First-principles data

Calculations on migration of the Mn interstitial in Ti (titanium) [P63/mmc, no. 194] with RPBE on r2SCAN geometries (remark: not checked against measurements; activation energies built on it missed their lab check) yield a migration energy along [001] of 0.14 eV and a migration energy for three-dimensional diffusion of 0.40 eV.

Calculations on cluster of 5 Ru atoms on W(110) (unreacted adsorbed state) with GGA-PBEsol (remark: the same calculation in r2SCAN+rVV10 missed its lab check) yield an energy of the heaped or upright form less the flat-lying form of 2.46 eV.

With r2SCAN on HSE06 geometries, we obtain for an O vacancy in ferroelectric orthorhombic hafnium oxide (charge -1, spin 1/2, on the O site with 4 Hf at a mean 2.18 Å, about C1 symmetry, nucleus: O with 3 Hf at 2.01 to 2.18 Å, 2.18 Å from the atom with the most spin) (remark: the electron may be partly the host's own; in a test radical the isotropic part was over 25% off the all-electron value) an isotropic part of the ¹⁷O hyperfine tensor of -17.0 MHz and a ¹⁷O dipolar hyperfine coupling T (A∥ = a_iso + 2T) of -3.98 MHz.

Calculations on CH3F adsorbed on Si-terminated C49-TiSi2(021) (axes a < c < b) with detailed balance with unit sticking on rev-vdW-DF2 (remark: this method missed its lab check on binding energies) yield a log10 of the desorption rate constant in s⁻¹ at 200 °C of 12.3, a log10 of the desorption rate constant in s⁻¹ at 300 °C of 12.5 and a log10 of the desorption rate constant in s⁻¹ at 400 °C of 12.6.